- monoclinic ZrO2 (-111) slab, initially bare and then modified by exchanging O for 2 Cl (3.0 per nm²), recoil ejection of Zr from the surface, kick along the outward normal to the Zr atom, which has 4 Zr-O and 2 Zr-Cl bonds to the surface and lies 2.35 Å below the highest atom, 1.33 nm² cell at 0 K, one trajectory after a recoil of 20.5 eV, the departing fragment being the kicked atoms with any ligands that hung on them, less any that have broken away: r2SCAN molecular dynamics (remark: may be off, as the trajectory didn't conserve energy well) spin moment integrated in the departing fragment's atomic spheres at 8.25 fs 0.00 Bohr magnetons, spin moment integrated in the departing fragment's atomic spheres at 17.34 fs 0.00 Bohr magnetons, spin moment integrated in the departing fragment's atomic spheres at 25.81 fs 0.00 Bohr magnetons, spin moment integrated in the departing fragment's atomic spheres at 37.09 fs 0.00 Bohr magnetons, spin moment integrated in the departing fragment's atomic spheres at 51.83 fs 0.00 Bohr magnetons, spin moment integrated in the departing fragment's atomic spheres at 69.99 fs 0.00 Bohr magnetons
- monolayer MoS2 containing F_S substitutional defects at 8.6 nm⁻², recoil ejection of MoF from the surface, kick along the outward normal to the group MoF as a whole with ligands that it shared with its neighbours, which has 3 Mo-S, 2 Mo-F and 2 F-Mo bonds to the surface and whose Mo lies 1.90 Å below the highest atom, 1.40 nm² cell at 0 K, one trajectory after a recoil of 10.65 eV, the departing fragment being the kicked atoms with any ligands that hung on them, less any that have broken away: r2SCAN molecular dynamics spin moment integrated in the departing fragment's atomic spheres at 140.5 fs 3.36 Bohr magnetons, spin moment integrated in the departing fragment's atomic spheres at 172.87 fs 3.42 Bohr magnetons, spin moment integrated in the departing fragment's atomic spheres at 215.37 fs 3.36 Bohr magnetons, spin moment integrated in the departing fragment's atomic spheres at 260.43 fs 3.29 Bohr magnetons